First-principles data

Ru segregated at the Σ3 (112)[1-10] symmetric tilt grain boundary in fcc Rh, substituting on the most compressed Rh site, one solute atom per 0.71 nm²
functional: r2SCAN
remark: this method missed its lab check
E_seg vs. substitutional solute in bulk Rh (E_seg < 0: segregation favored): -0.02 eV